Computed values

| Crystal | Symmetry | Case | Method | Result |
|---|---|---|---|---|
| beta-Cr2N | P-31m, No. 162 | at 8 gigapascals | PBEsol+DMFT | largest screened d-shell local moment in the paramagnetic phase 0.444 Bohr magnetons; highest instantaneous on-site magnetic moment of the d electrons 2.041 Bohr magnetons; effective mass enhancement 1.513 |
| InAl4P4Sb | R3m, No. 160 | (0001) plane strained biaxially by +3% | r²SCAN | electron effective mass m* 0.38 m_e |
| Ba2PbWO6 | C2/m, No. 12 | - | r²SCAN | computed minimum direct band gap 2.285 eV |
| ZrHfSe2Te2 | P2/m | +3% uniaxial strain along [100] | vdW-DF3-opt1 | volume per atom 28 A^3/atom |
| Ti5Pb | Cmmm, No. 65 | - | SOGGA11 | density of states N(E) averaged over approximately EF ± 0.2 eV 1.325 states/eV per atom |
| Fe5Co3PtNi | P4mm, No. 99 | - | GGA-PBEsol | volume per atom 11 A^3/atom |
| RbVCl6 | C2/m, No. 12 | - | vdW-DF-C09 | volume per atom 27 A^3/atom |
| TaNb3Co4P4 | Pm, No. 6 | at 6 gigapascals | GGA-PBEsol | volume per atom 12 A^3/atom |